First-principles data

Calculations on an O atom (neighbours Ga at 1.85 Å (which has 4 O), Zn at 1.90 Å (4 O), Zn at 1.94 Å (4 O); 2.35 Å from the defect) at interstitial H (charge 0; as H on metal; nearest metals Zn at 1.8 Å, Zn at 1.8 Å, In at 2.7 Å, Ga at 2.9 Å and In at 3.1 Å) in underdense amorphous InGaZnO4 of density 4.75 g/cm³ with LAK on r2SCAN geometries (remark: a learned potential made the glass; the structure isn't a minimum in HSE06; this form is never the stable one in HSE06) yield an isotropic ¹⁷O hyperfine coupling of -53.3 MHz, a principal ¹⁷O hyperfine value (smallest in size) of -33.5 MHz, a principal ¹⁷O hyperfine value (middle in size) of -33.9 MHz and a principal ¹⁷O hyperfine value (largest in size) of -92.5 MHz.